First-principles data

When interstitial Zr in diamond cubic Si (Fd-3m) (charge +2, spin 1, about C3v symmetry, nucleus: Si with 4 Si at 2.33 to 2.36 Å, 4.85 Å from the atom with the most spin, mean of 3 alike) is calculated with PBEsol on HSE06 geometries, the net spin on the atom (in its Voronoi cell) is 0.015 electrons.